First-principles data

When the aluminum-rich antiphase boundary in CsCl-type RhAl lying on (1 0 0) with a phase shift of 1/2[1 -1 1] is calculated with r2SCAN + Landauer transport (remark: this method missed its lab check on pure metals' clean boundaries), the specific resistance is 1.17 fΩ m², the mean electron reflection probability is 35.5 % and the Landauer conductance per area is 0.3030 ×10¹⁵ S/m².

When the Σ21 (111) twist grain boundary in fcc Al is calculated with r2SCAN + Landauer transport (remark: this method missed its lab check), the specific resistance is 0.273 fΩ m², the mean electron reflection probability is 27.6 % and the Landauer conductance per area is 1.013 ×10¹⁵ S/m².

When the Cu(111) / Rh(111) heterojunction, both fcc (sequence from the lowest layer up, 13:12 near-coincidence of surface cells, strains within 1.1%, 16° rotation between one crystal's close-packed rows and the next's) is calculated with r2SCAN + Landauer transport (remark: this method missed its lab check; an idealized interface; it has moments that may be an artifact), the specific resistance is 0.422 fΩ m², the mean electron reflection probability (incident from the lower Cu) is 17.9 %, the mean electron reflection probability (incident from the upper Rh) is 59.4 % and the Landauer conductance per area is 0.9139 ×10¹⁵ S/m².

We ran r2SCAN + Landauer transport on the fcc Cu(111)/bcc Mo(110)/fcc Cu(111) trilayer with a spacer 2 atomic planes thick (bottom/middle/top, surface cell ratio 10:8:10, ε_max = 1.1%, in-plane rotation of close-packed rows between adjacent crystals 6° (lower interface), 6° (upper interface), twin-related leads) (remark: this method missed its lab check on sharp joins of pure metals; an idealized interface) and found that its specific resistance is 0.507 fΩ m², its mean electron reflection probability is 36.0 % and its Landauer conductance per area is 0.7103 ×10¹⁵ S/m².

We ran LAK + Landauer transport on the Ir/N/Ir sandwich with fcc (001) leads and an N coverage of 6.8 atoms/nm² (layers listed bottom to top, close-packed directions aligned) (remark: the same calculation in r2SCAN missed its lab check on sharp joins of pure metals; an idealized interface) and found that its specific resistance is 0.583 fΩ m², its mean electron reflection probability is 53.6 % and its Landauer conductance per area is 0.9197 ×10¹⁵ S/m².

We ran PBEsol + spin-orbit coupling + Landauer transport on the junction in which an hcp titanium (0001) film of 7 atomic planes joins two bcc tungsten (110) surfaces (stacking listed from the bottom, 15:14:15 coincidence supercell, up to 1.3% strain, close-packed rows aligned) (remark: the same calculation in r2SCAN missed its lab check on sharp joins of pure metals; an idealized interface) and found that its specific resistance is 5.02 fΩ m², its mean electron reflection probability is 78.9 % and its Landauer conductance per area is 0.1572 ×10¹⁵ S/m².

We ran PBEsol + Landauer transport on the Σ13 (320)[001] symmetric tilt grain boundary in CsCl-type IrAl (remark: the same calculation in r2SCAN missed its lab check on pure metals' clean boundaries; may not be converged) and found that its specific resistance is 6.64 fΩ m², its mean electron reflection probability is 68.4 % and its Landauer conductance per area is 0.1030 ×10¹⁵ S/m².

We ran LAK + Landauer transport on the CsCl-type RhAl(110) / about 10 Å of melt-quenched TiN / CsCl-type RhAl(110) junction (lowest-energy structure of 3 small-cell samples, stack written from bottom to top, close-packed directions parallel) (remark: the same calculation in r2SCAN missed its lab check on sharp joins of pure metals; a learned potential made the glass) and found that its specific resistance is 11.3 fΩ m², its mean electron reflection probability is 82.1 % and its Landauer conductance per area is 0.07265 ×10¹⁵ S/m².

When the hcp Ru(0001) / D513 Pd2Al3(11-20) junction (bottom-up layer order, 12:2 surface-cell ratio, up to 2.4% applied strain, close-packed rows parallel) is calculated with r2SCAN + Landauer transport (remark: this method missed its lab check on sharp joins of pure metals; an idealized interface), the specific resistance is 2.37 fΩ m², the mean electron reflection probability (incident from the lower Ru) is 83.4 %, the mean electron reflection probability (incident from the upper Pd2Al3) is 48.8 % and the Landauer conductance per area is 0.2790 ×10¹⁵ S/m².

When the (11-23)[1-100] symmetric tilt grain boundary in hcp Os is calculated with r2SCAN + Landauer transport (remark: this method missed its lab check; may not be converged), the specific resistance is 0.780 fΩ m², the mean electron reflection probability is 52.9 % and the Landauer conductance per area is 0.6784 ×10¹⁵ S/m².

When the CsCl-type RuAl(110) / about 10 Å of melt-quenched Ta2N / CsCl-type RuAl(110) junction (lowest-energy structure of 3 small-cell samples, stack written from bottom to top, close-packed directions parallel) is calculated with PBEsol + Landauer transport (remark: the same calculation in r2SCAN missed its lab check on sharp joins of pure metals; a learned potential made the glass; the film has at least partly crystallized), the specific resistance is 4.14 fΩ m², the mean electron reflection probability is 85.0 % and the Landauer conductance per area is 0.2052 ×10¹⁵ S/m².

We ran r2SCAN + Landauer transport on the Σ73 (11 -3 4)[11-2] symmetric tilt grain boundary in bcc W (remark: this method missed its lab check; may not be converged) and found that its specific resistance is 1.56 fΩ m², its mean electron reflection probability is 57.3 % and its Landauer conductance per area is 0.3676 ×10¹⁵ S/m².